| formula | symmetry | system | method | remark | result |
|---|---|---|---|---|---|
| TiH(NH)* → TiH* + NH* on N/Ti-terminated TiN(100) | - | - | r²SCAN+rVV10//rev-vdW-DF2 | this method puts whole depositions too far uphill | ΔE_rxn (species adsorbed separately) 2.30 eV |
| Si–O bond cleavage in Si(OSiH3)3-OH (a cluster model of SiO2) by H2F3⁻ in aqueous solution | - | associative pathway, 3 additional explicit waters, etchant concentration 1 mol/L | PBE0-D3(BJ)/SMD//B3LYP-D4 | this method missed its lab check | maximum Gibbs energy rise from the reactants or any minimum to a later transition state at 25 °C 62.0 kJ/mol; decadic logarithm of the Eyring–Polanyi rate per bond in s⁻¹ at 25 °C with etchant at 1 mol dm⁻³ 1.9 |
| slab of Al0.25Ga0.75N with Si3N4-covered polar faces | - | N dangling bond (backed by two Si) (charge -1; 3.2 Å into the amorphous Si3N4 from the interface at the metal face (0001) of Al0.25Ga0.75N; nearest its centre are N at 0.0 Å, Si at 1.7 Å and Si at 1.7 Å) in a stack | PBEsol on HSE06 geometries | atoms' shifts narrowly missed their lab check; one small model of the interface; the defect has rebonded away from its first site | defect-induced initial-state N 1s core-level shift for one atom 0.0 Å from the defect center -0.60 eV; average initial-state Si 2p BE shift due to the defect for 2 atoms 1.7 Å from its center -0.42 eV; defect-induced initial-state Si 2p core-level shift for one atom 1.8 Å from the defect center -0.79 eV; defect-induced initial-state N 1s core-level shift for one atom 2.4 Å from the defect center -0.63 eV; defect-induced initial-state N 1s core-level shift for one atom 2.5 Å from the defect center -0.75 eV; defect-induced initial-state N 1s core-level shift for one atom 2.8 Å from the defect center -0.33 eV |
| bare Cu(111) | - | Zn atom (in CH3Zn; bonded to C, and to 3 Cu of the surface) of reacted ZnMe2 (split into CH3Zn (on Cu) and CH3 (on Cu)), coverage 1.14 per nm² | RPBE ΔSCF on r²SCAN+rVV10 geometries | not checked against measurements; other products may be lower | core-level Zn 2p3/2 binding-energy shift (relative to Zn bonded to 2 C in gaseous ZnMe2, after adding the adsorbate-free surface's work function) -2.66 eV |
| near-interface regular Hf–O bond, a-HfO2 on a-In2O3 | - | 2.0 Å into the amorphous HfO2 from interface 1, total charge 0, reaction: among the atoms of Hf-O + HF, a step that breaks O-H and forms O-H | RPBE | one path at one site in one model; a more direct path may be much lower; not checked against measurements | activation energy of the forward reaction 0.73 eV; E_TS − E_FS 0.36 eV |
| Ti(CH3CH(CH3)O)(CH3C(CH3)O) adsorbed on Si-terminated C49-TiSi2(021) (axes a < c < b) | - | - | rev-vdW-DF2 | the surface itself rearranges | maximum C-O bond length within the adsorbate 1.50 Å |
| a-SiO2, surface OH number density = 4.1 per nm² | - | etch step (*O)3SiF + HF(g) + H2O(g) → (*O)2SiF2 + *OH + H2O(g) (HF breaking the Si-O back bond, with H2O as the proton's relay), initial bond lengths at one Si site: Si–F 1.59 Å, Si–O 1.60, 1.62, 1.63 Å, cell area 1.45 nm² | r²SCAN+rVV10 | not checked against measurements; one patch of a glass that a learned potential made; one site of one small amorphous model; the reference surface relaxed to a lower form; the surface is metastable, as it has a lower form | total binding energy of the two co-adsorbed molecules before reaction (negative if bound) -1.34 eV; net reaction energy including product desorption, relative to the separated reactants -1.13 eV; reaction energy ΔE = E(separated products) − E(separated reactants), best site found -1.66 eV; reaction energy from the separated reactants to the adsorbed products, before desorption -1.76 eV |
| clean (110)-oriented tungsten surface | - | one impact of a neutral 25 eV F atom, perpendicular impact on a slab at 0 K, lateral offsets of 0.87 Å from an uppermost W and 0.84 Å from W lying 2.1 Å below the top, depth positive below the highest host atom | r²SCAN molecular dynamics | one trajectory, not a mean | substrate kinetic energy E_k at 97.2 fs 2.24 eV; substrate kinetic energy E_k at 139.2 fs 2.76 eV |
| bare (110)-oriented molybdenum surface | - | C atom (in C8H13Pt; bonded to H and 2 C, and to 2 Mo of the surface) of the adsorbed product of the step Pt(MeCp)Me3 → Pt(MeCp)Me2* + Me*, coverage 0.89 × 10¹⁴ cm⁻² | PBEsol ΔSCF on r²SCAN+rVV10 geometries | not checked against measurements; the product may have lower forms | core-level C 1s binding-energy shift (relative to C bonded to H, 2 C and Pt in gaseous Pt(MeCp)Me3, 1.43, 1.43 and 2.33 Å from its heavy neighbours, after adding the adsorbate-free surface's work function) -1.04 eV |
| β-Ga2O3 | C2/m | Zn at the Ga position (Zn_{Ga}), 0 charge state, spin-1/2, at the Ga site with 4 O neighbors at an average distance of 1.84 Å, near-Cs symmetry | PBEsol on HSE06 geometries | - | total gallium spin population -0.01 electrons; total oxygen spin population 0.97 electrons; total zinc spin population 0.04 electrons |
| fragmentation of BaF into barium and fluorine atoms in the vapor phase | - | - | B2GP-PLYP-D3(BJ)//ωB97X-D3(BJ) | not checked against measurements | BDE(0 K) 5.89 eV |
| the gas-phase reaction Sr(C5Me5)2 → Sr(C5Me5) + C5Me5 | - | - | a collision-limit estimate on r²SCAN-D4//PBE0-D3(BJ) | not checked against measurements | upper limit of log10 k∞ (k∞ in s⁻¹) at 200 °C -13.3; upper limit of log10 k∞ (k∞ in s⁻¹) at 300 °C -7.4; upper limit of log10 k∞ (k∞ in s⁻¹) at 400 °C -3.3 |
| N on O's site with added H near the interface of amorphous Al2O3 on bixbyite In2O3(001) | - | 2.5 Å into the bixbyite In2O3 from interface 1 | HISS | one site in one model; the passivant doesn't stay bonded at the defect; its depth differs with its charge; not checked against measurements | passivation energy (negative if exothermic) referenced to molecular H2, for E_F at mid-gap in bixbyite In2O3 -1.34 eV |
| amorphous In-Zn oxide (In:Zn = 1:1) | - | In atom (bonded to 5 O; to 6 O without the defect; 2.58 Å from the defect) at interstitial H (charge -1; as a hydroxyl; nearest metals In at 2.6 Å, Zn at 2.6 Å, In at 2.6 Å, Zn at 2.7 Å and In at 2.9 Å) | r2SCAN meta-GGA | such values missed their lab check, which had only other elements; a learned potential made the glass; it may ionize in a larger cell; metals trap two of the electrons, and in HSE06 such forms are almost never as stable as charge +1 | ¹¹⁵In nuclear quadrupole coupling constant (C_Q) -154 MHz; EFG asymmetry parameter η 0.87 |
| clean GaN(11-20) surface | - | reaction In (adatom) + Ga (top layer) → In (top layer) + Ga (adatom) (an adatom's exchange into the top layer), 1.14 nm² surface cell | r²SCAN+rVV10 | - | zero-point vibrational energy (ZPVE) correction to the reaction energy -0.01 eV |
| substitutional Ir at the Al site 2.5 Å below the Al/Sc-terminated Al3Sc(111) surface | - | - | r²SCAN+rVV10 on rescaled rev-vdW-DF2 geometries | the same calculation in rev-vdW-DF2 missed its lab check on pure metals | E_f(Ir_Al) with respect to solid Ir and Al -0.94 eV; solute segregation energy (zero at the corresponding site 4.9 Å deep, negative where this site is more stable) 0.11 eV |
| O absorbed interstitially just beneath the NiAl(110) surface with Al/Ni termination | - | O adlayer at 5.7 at./nm² (4 at./cell), most weakly held atom buried at its energetically preferred site 2.15–4.3 Å down, rest of the layer still on the surface | rev-vdW-DF2 | - | wavenumber ν̃ of the lowest of three localised oxygen vibrations in a static lattice 349 1/cm; second lowest of the three O normal-mode frequencies in a rigid host 438 1/cm; O local vibrational mode (LVM) frequency, highest of three, host frozen 451 1/cm |
| isolated Be⁰–Mo⁰ atom pair | - | lowest electronic state found, relative to the separated-atom limit | scalar-relativistic PBE0 | not checked against measurements | V(r = 0.1 Å) 11416.6 eV; V(r = 0.125 Å) 7863.5 eV; V(r = 0.15 Å) 5682.9 eV; V(r = 0.2 Å) 3318.8 eV; V(r = 0.25 Å) 2156.7 eV; V(r = 0.3 Å) 1471.4 eV |
| the reaction CHOH* → COH* + H* on Ni/Si-terminated NiSi(111) | - | - | harmonic transition-state theory on RPBE//rev-vdW-DF2 | - | log10 of the forward rate constant in s⁻¹ at 200 °C 5.6; log10 of the forward rate constant in s⁻¹ at 300 °C 7.0; log10 of the forward rate constant in s⁻¹ at 400 °C 8.0; log10(k_rev/s⁻¹) at 300 °C, per site at unit coverages 6.3 |
| gas-phase ion-pair formation e⁻ + BCl3(py) → BCl2(py)⁺ + Cl⁻ + e⁻ | - | py: pyridine | PBE0-D3(BJ)//ωB97X-D3(BJ) | not checked against measurements | thermochemical threshold at 0 K 6.20 eV |
| amorphous SiO2 with one OH group to six Si (modelled as Si36O75H6) | - | reaction Si-OH + H2 → Si-H + H2O of one molecule with one Si-OH bond, at one 1.62 Å bond picked for a low transition state, with the attacked Si bonded to 4 O, and the leaving O to 1 H and 1 Si at an angle of 114° to the bond | PBE0-D3(BJ) on r²SCAN+rVV10 geometries | the glass is a bond-switching model | calculated HOMO–LUMO gap at Γ of the initial molecule-free cell 8.18 eV; calculated cell bandgap at the Γ point with the molecule adjacent, prior to reaction 8.26 eV; calculated HOMO–LUMO gap of the product cell at Γ 8.21 eV |
| h-BN | - | vacant B site (Vac_{B}), at the measured lattice, charge -2, spin 1/2, about Cs symmetry, nucleus: B with 3 N at 1.40 to 1.49 Å, 1.4 Å from the atom with the most spin, mean of 2 alike | DD-PBE0 on HSE06 geometries | - | ¹¹B Fermi contact term A_iso 9.73 MHz; b(¹¹B) (A∥ = a + 2b) 5.09 MHz; C_Q(¹¹B) 3.47 MHz; Voronoi atomic spin population ρ 0.011 electrons |
| Al(CH3)3Cl* + Rh(CO)2* → Al(CH3)2Cl* + Rh(CH3)(CO)2* step on the (110) surface of RhAl with mixed Al/Rh termination | - | - | optB88-vdW//rev-vdW-DF2 | the same calculation in rev-vdW-DF2 missed its lab check; a pose with a barely broken bond is lower | transition-state energy relative to the separately adsorbed reactants 0.58 eV |
| gaseous Ge(SiH3)⁻ | - | triplet, anion of: (silyl)germanium | r²SCAN-D4//ωB97X-D3(BJ) | the singlet is spin-contaminated, so the true gap is probably about twice this | singlet–triplet electronic energy gap (E_S − E_T) 0.20 eV |
| mono-F-terminated Si(100)-(2×1) (one F bonded to each dimer atom) | - | etch step (*Si)2(*SiF)Si• + ClF3(g) → (*Si)2(*SiF)SiF + ClF2(g) (the dangling bond taking F from ClF3), 1.18 nm² surface cell | RPBE//r²SCAN+rVV10 | not checked against measurements; a structure isn't fully relaxed; other bonds change too | net reaction energy including product desorption, relative to the separated reactants -3.48 eV; desorption energy of the volatile product 1.48 eV |
| rhombohedral Sb2Te3 | R-3m | Cr at the Sb position (Cr_{Sb}), using elemental reference phases for the atomic chemical potentials | rev-vdW-DF2 with HSE06 band edges | an unsure finite-size correction; not checked against measurements | defect formation energy with E_F halfway between the VBM and CBM 0.06 eV; favoured charge state with the Fermi energy at the middle of the band gap 0.00 e |
| SiH3Cl on Si-terminated CoSi2(111) | - | - | RPBE//rev-vdW-DF2 | the same calculation in rev-vdW-DF2 missed its lab check | E_ad (negative = bound) 0.14 eV; reaction energy to form it from the gases SiH4, HCl and H2 -0.54 eV |
| amorphous HfO2 with 6.7 OH per nm² | - | O atom (bonded to C, and to 2 Hf of the surface) of intact adsorbed MeCHO, coverage 0.84 per nm² | HSE06 ΔSCF on r²SCAN+rVV10 geometries | its lab check passed, but had no case like this; one small patch, and a learned potential made the glass; a bond of the surface opens | oxygen 1s ionisation energy referred to the adsorbate-free surface's vacuum level after calibration against a single measured line 535.93 eV; oxygen 1s core-electron binding energy shift (ΔCEBE) from the same level in the substrate 1.58 eV |
| the reaction SiH2OC(CH3)(CHC(CH3)(O))* → SiHOC(CH3)(CHC(CH3)(O))* + H* on Si-terminated MnP-type RhSi(011) (axes b < a < c) | - | - | RPBE//rev-vdW-DF2 | not checked against measurements | ΔE_rxn (species adsorbed separately) -0.26 eV |
| SiC | P63mc | Ti on Si's site at the quadruple Shockley stacking fault (4,4) on (0001), 4H polytype, Zhdanov symbol read towards the Si-terminated face, charge state q = 0 | r²SCAN (VASP) | not checked against measurements | E_seg (site nearest the SF plane vs. bulk k site, negative = bound) 0.103 eV; E_seg at the lowest-energy site near the fault (referenced to the cubic site in the bulk, negative means bound) 0.007 eV |
| (0001) face of graphite | - | one impact of a neutral 5 eV Ar atom, projectile launched 45° from the normal, aimed to miss one top-layer carbon atom by 1.26 Å and another by 0.43 Å, 0 K substrate | r²SCAN molecular dynamics | the total energy wasn't well conserved; one trajectory, not a mean | kinetic energy of the remaining atoms at the end of the simulation (229 fs) 1.45 eV; potential energy change at the end of the simulation (229 fs) 0.46 eV; time-integrated power lost through damping to the surrounding solid at the end of the 229 fs trajectory 0.52 eV |
| an extra Ir atom in amorphous Si3N4 | - | Fermi level at mid-gap | r²SCAN+rVV10 on r²SCAN geometries | not checked against measurements; a learned potential made the glass; no lower charge was tried; the guest binds to a flaw of the glass in some cells | charge state with the lowest formation energy -1 e |